When butyl(dimethylamino)dimethylsilane adsorbed on amorphous SiO₂ with 4.1 OH per 100 Å² of surface (surface cell area 1.45 nm², p = 10 Pa) is calculated with transition-state theory on HSE06-D3(BJ)//r2SCAN+rVV10 (remark: not checked against measurements; one patch of a glass that a learned potential made; the slab has a lower form), the log10 of the equilibrium fractional coverage by the intact molecule, ignoring reactions (250 °C) is -3.6. When HfI4 adsorbed on a full inhibitor layer of acetic acid (bound by AcOH → C2H3O2* + ½ H2; 7.6 per nm²), less one molecule per cell, on bare Ru(0001) (1.57 nm² cell, gas at 10 Pa) is calculated with transition-state theory on r2SCAN+rVV10 (remark: not checked against measurements; with estimated vibrations), the log10 of the equilibrium fractional coverage by the intact molecule, ignoring reactions (250 °C) is -10.5. We ran transition-state theory on r2SCAN+rVV10 on HfCl4 adsorbed on a full inhibitor layer of 1,2-ethanedithiol (bound by ethanedithiol + NH2* → C2H5S2* + NH3; 3.4 per nm²), less one molecule per cell, on amorphous Si3N4 with 4.3 NH2 and 4.3 NH per nm² (1.16 nm² cell, gas at 10 Pa) (remark: not checked against measurements; one patch of a glass that a learned potential made; the reference layer relaxed to a lower form; the slab has a lower form; with estimated vibrations) and found that its log10 of the equilibrium fractional coverage by the intact molecule, ignoring reactions (250 °C) is -2.1.